Computed values

Task: estimate the PBEsol result for BaGa4Sn in P3m1 (remark: doubtful).
Answer: energy of mixing from BaSn5 and BaGa5 in the P6/mmm structure 15.16 meV/atom

Q: What does rVV10 give for BaGa3Sn2 in P-3m1 (remark: doubtful: it includes the strain energy of another functional's geometry)?
A: The energy of mixing from BaSn5 and BaGa5 in the P6/mmm structure is -3.769 meV/atom.